Calculated properties

PtRu (P4/mmm), -1.6% biaxial strain in the (001) plane by PET-OMAD-S (machine-learned potential) → lowest zone-centre optic mode frequency (negative when imaginary) 164.7 1/cm
N6Nb4TiV (Pmm2), at 12 GPa by LDA → D(E) averaged from about 0.4 eV below to about 0.4 eV above EF 0.512 states/eV per atom
ScSe2TaTe2 (P-6m2) by PBE+D3(BJ) → mean atomic volume 25 Å3/atom
AlPb2 (I4/mmm) by PET-OMat-S (machine-learned potential) → mean atomic volume 28 Å3/atom
GaIn3S6 (R3), +1.5% biaxial strain in the (0001) plane by r²SCAN → a 6.592 Å, c-axis lattice parameter 17.23 Å, density ρ 4.659 g/cm³, mean distance to the closest neighbouring atom 2.521 Å, shortest In–X distance (X in the first shell) 2.566 Å, first-shell In bond distance (max.) 2.757 Å
As2CaGaLi (P3m1) by SevenNet-l3i5+D3(BJ) (machine-learned potential) → mean atomic volume 20 Å3/atom
Eu3FeO (Pm-3m) by PW91 → calculated bandgap energy 0.0 eV
beta-LiPb (Pm-3m) by r²SCAN+D3(BJ) → elastic stiffness constant C44 18.60 GPa, ν_VRH 0.347, polycrystalline longitudinal sound velocity 2.622 km/s, transverse elastic wave velocity in the polycrystal 1.268 km/s, Debye temperature ΘD from the average sound velocity 152.7 K
BGe2V (R3m) by GGA-PBE → D(E) averaged from about 0.2 eV below to about 0.2 eV above EF 0.426 states/eV per atom, Fermi velocity averaged over the Fermi surface 5.111 10⁵ m/s
F12MoPb2Pt (C2/m) by GGA-PBE (remark: doubtful: the gap is so narrow that the bands may be inverted) → effective mass of electrons 7.20 m0
CdHgSSe (R3m), -3% biaxial strain in the (0001) plane by Stillinger-Weber (force field) → mean atomic volume 25 Å3/atom
CoPd2NiGe4 (Pm), -1.5% uniaxial strain along [001] by LDA → first-shell Ni bond distance (max.) 2.886 Å, mean transverse normal strain 0.557 %
LiLaAg2 (P4/mmm), -0.8% uniaxial strain along [110] by GGA-PBEsol → mean atomic volume 22 Å3/atom
L11 CuNi, at 3 GPa by MACE-MPA-0 (machine-learned potential) → mean atomic volume 11 Å3/atom
Cr3LiO6 (P2) by r²SCAN → maximum site-projected spin moment 2.690 μB
Cu7Ni (Fm-3m), -1.6% biaxial strain in the (001) plane by GGA-PBEsol → D(E) averaged from about 0.2 eV below to about 0.2 eV above EF 0.325 states/eV per atom, strain energy 3.276 meV atom⁻¹, mean in-plane stress σ∥ (positive = tensile) -3.009 GPa